DFT results

Crystal; System; Theory; Remark; Solution energy (taking up rock-salt BaO and giving off rutile TiO2) [eV per Ba]; Δ(E_vac,near − E_vac,far) on doping (faces near to and far from the dopants) [eV]
unsupported (110) slab of rutile TiO2 (space group P42/mnm) containing 6 cation layers; 2×1 lateral cell (38 Å²), no adsorbates, 1 substitutional Ba at Ti sites and 1 V_O, dopants in the subsurface cation layer; LDA on r2SCAN+rVV10 geometries; not checked against measurements; 0.120; 0.29